Computed values

Formula  Case  Theory  Remark  Initial-state O 1s binding energy relative to the average for oxygen in the defect-free film [eV]  Initial-state oxygen 1s core-electron binding energy minus that of the same atom without the defect [eV]
amorphous InGaZnO4  O atom (bonded to 2 In, 1 Ga and 1 Zn; 2.06 Å from the defect) at an O vacancy holding one H (charge -1; as H on metal; the missing O was bonded to 2 In, 1 Ga and 1 Zn; nearest metals In at 1.6 Å, In at 2.0 Å, Zn at 2.2 Å, Ga at 3.3 Å and Ga at 3.4 Å)  r2SCAN  not checked against measurements; a learned potential made the glass; metals trap two of the electrons, and in HSE06 such forms are almost never as stable as charge +1; without the cell's charged background, about 0.2 eV higher per unit of positive charge; with the core hole its sign may differ  -0.01  -0.04